At the r2SCAN meta-GGA level, monoclinic Be2N6Si3Zn (C2, no. 5) shows a formation energy of -1.22 eV per atom.